Simulation summary

At the r²SCAN level, a V_In (q = 0) center (site 1 of 2) in In2GaAlN4 (P3m1, #156) (32 atoms per supercell, pure elements as reference) shows a formation energy of 6.02 eV. According to PW91, a neutral B interstitial in Mo2CuAl5 (P4/mmm) (32-atom cell, from the pure elements) (remark: doubtful: it includes the strain energy of another functional's geometry) has a formation energy of 1.04 eV. According to PBE, a neutral Si-on-Pt antisite in ZrPtSi (Pnma) (24-atom cell, from the pure elements) has a formation energy of 2.15 eV. At the PET-OMat-S (machine-learned potential) level, a neutral N interstitial in TiCrN2 (P4/mmm) (32-atom cell, from the pure elements) shows a formation energy of 2.27 eV. According to PBE, a V_W (q = 0) center in WMoN2 (P3m1, #156) (36 atoms per supercell, pure elements as reference) has a formation energy of 1.70 eV. According to PBE, a H_i (q = 0) center in Ti2CN (R-3m, #166) (28 atoms per supercell, pure elements as reference) has a formation energy of 1.45 eV. According to PET-MAD-S 1.6+D3(BJ) (machine-learned potential), a neutral Se vacancy (next to 3 W) in WMoS2Se2 (P3m1) (24-atom cell, from the pure elements) has a formation energy of 3.22 eV. According to PBE+D3(BJ), a V_Te (q = 0) center (site 4 of 5) in Sb6SeTe8 (Cm, #8) (30 atoms per supercell, pure elements as reference) has a formation energy of 1.58 eV. According to PBEsol, a neutral Se vacancy (site 3 of 7) in W4Se7Te (Cm) (24-atom cell, from the pure elements) (remark: doubtful: it includes the strain energy of another functional's geometry) has a formation energy of 3.18 eV. According to PBEsol, an O_i (q = 0) center in BaCd2CSe (P3m1, #156) (-1% biaxial strain in the (0001) plane of the ordered structure, 30-atom supercell, referenced to the pure elements) (remark: doubtful: it includes the strain energy of another functional's geometry) has a formation energy of -3.19 eV. At the r2SCAN+D3(BJ) level, a V_Ti (q = 0) center in ZrTiH2 (Pmmm, #47) (32 atoms per supercell, pure elements as reference) shows a formation energy of 2.96 eV. According to PET-MAD-S 1.6 (machine-learned potential), a Cd_i (q = 0) center in zinc-blende cadmium telluride (Te-rich limit, 32-atom supercell) has a formation energy of 2.83 eV. According to r²SCAN, a neutral Li vacancy in alpha-LiAlO2 (R-3m) (64-atom cell, from the pure elements) has a formation energy of 5.38 eV. According to r²SCAN, a V_Al (q = 0) center in BAlPSb (Pmm2, #25) (32 atoms per supercell, pure elements as reference) (remark: doubtful: it includes the strain energy of another functional's geometry) has a formation energy of -1.23 eV. At the rev-vdW-DF2 level, a neutral Ru-on-Ir antisite (next to 7 Al and 1 Ru) in MoRu2Ir2Al4 (P3m1) (36-atom cell, from the pure elements) (remark: doubtful: it includes the strain energy of another functional's geometry) shows a formation energy of 1.08 eV. According to PET-OMat-S (machine-learned potential), a neutral Ga interstitial in Ga2BiSe4 (P4/nnc) (28-atom cell, from the pure elements) has a formation energy of 0.25 eV. According to PBE, a N_i (q = 0) center in Sc2In2GaN5 (Cm, #8) (30 atoms per supercell, pure elements as reference) (remark: doubtful: it includes the strain energy of another functional's geometry) has a formation energy of 3.13 eV. According to PBE, a V_Ga (q = 0) center (next to 4 As) in In2GaPAs2 (P1, #1) (24 atoms per supercell, pure elements as reference) has a formation energy of 3.16 eV. At the LDA level, a V_N (q = 0) center (site 2 of 2) in orthorhombic magnesium germanium nitride (32 atoms per supercell, pure elements as reference) (remark: doubtful: it includes the strain energy of another functional's geometry) shows a formation energy of 3.96 eV. According to r²SCAN, a V_Sn (q = 0) center (site 2 of 2) in SnGe2 (P3m1, #156) (Sn-rich limit, 24-atom supercell) has a formation energy of 2.09 eV. At the rSCAN level, a Si_i (q = 0) center in GeSiO4 (P2_1, #4) (24 atoms per supercell, pure elements as reference) (remark: doubtful: it includes the strain energy of another functional's geometry) shows a formation energy of 0.76 eV. At the SevenNet-l3i5 (machine-learned potential) level, a V_O (q = 0) center (5-fold site) in orthorhombic perovskite potassium niobium oxide (30 atoms per supercell, pure elements as reference) shows a formation energy of 5.33 eV. According to LDA, a V_Au (q = 0) center in gold(I) oxide (Pn-3m, #224) (Au-rich limit, 24-atom supercell) (remark: doubtful: it includes the strain energy of another functional's geometry) has a formation energy of 0.08 eV. According to r²SCAN, a Mo_Nb (q = 0) center (site 2 of 2) in TiNb2MoN4 (P3m1, #156) (32 atoms per supercell, pure elements as reference) has a formation energy of 1.16 eV. At the PBEsol level, a V_Nb (q = 0) center (site 1 of 2) in KBa2Nb3O9 (P-3m1, #164) (30 atoms per supercell, pure elements as reference) (remark: doubtful) shows a formation energy of 7.15 eV. According to PBEsol, a V_Zr (q = 0) center in D023 zirconium trialuminide (I4/mmm, #139) (Al-rich limit, 40-atom supercell) has a formation energy of 0.80 eV. At the PBE level, a H_i (q = 0) center in ZrGa3 (C2/m, #12) (Zr-rich limit, 32-atom supercell) shows a formation energy of 0.60 eV. At the r²SCAN level, a V_Mg (q = 0) center (site 2 of 2) in Mg3CdF8 (P2/m, #10) (24 atoms per supercell, pure elements as reference) shows a formation energy of 14.03 eV. At the PBE+D3(BJ) level, a Cu_i (q = 0) center in Al4Se3S (P3m1, #156) (32 atoms per supercell, pure elements as reference) shows a formation energy of 1.02 eV. At the PET-OMat-S (machine-learned potential) level, a V_Zn (q = 0) center (site 4 of 6) in Zn2SSe (P3m1, #156) (48 atoms per supercell, pure elements as reference) shows a formation energy of 3.22 eV. According to PET-OMat-S (machine-learned potential), a Se_Mo (q = 0) center (site 1 of 3) in WMo3Se8 (Pmm2, #25) (24 atoms per supercell, pure elements as reference) (remark: doubtful: it includes the strain energy of another functional's geometry) has a formation energy of 4.70 eV. According to PBEsol, a V_S (q = 0) center (next to 4 Zn) in MgZn2S3 (P3m1, #156) (24 atoms per supercell, pure elements as reference) has a formation energy of 3.75 eV.